DFT results

Sc4Rh2CuZn(10-10) surface (#166), slab thickness = 5.3 Å by SG4 (remark: doubtful: it includes the strain energy of another functional's geometry) → γ_surf 1.69 J/m²
Ag2Cd3HgAl2S8 (#6) by r2SCAN → volume per atom 23.5 Å3/atom
HfZrAu2 (#99) by r2SCAN → volume per atom 19.6 Å3/atom
Mn2FePdNi2(110) surface (#99), slab thickness = 3.9 Å by r²SCAN+rVV10 → net spin moment 2.25 μ_B/atom
NiTeS2 (#166), neutral missing S atom (v_S), 28-atom supercell by HSE06 → mean density of states in a window of roughly ±0.4 eV centred on EF 0.359 states/eV per atom
HfTa4Si3 (I4/mcm), (100) surface, 10.0 Å film by PBEsol → mean density of states in a window of roughly ±0.2 eV centred on EF 0.688 states/eV per atom
TaCoAl2 (P4/mmm), neutral Al-on-Co antisite, 32-atom cell, from the pure elements by optB88-vdW (remark: doubtful: it includes the strain energy of another functional's geometry) → formation enthalpy 2.13 eV
cubic BaZrO3, Bi-on-Ba substitution (Bi_Ba), 1/8 substitution by LDA (remark: doubtful) → cell spin magnetic moment 0.001 Bohr magnetons, largest atomic spin magnetic moment 0.000 Bohr magnetons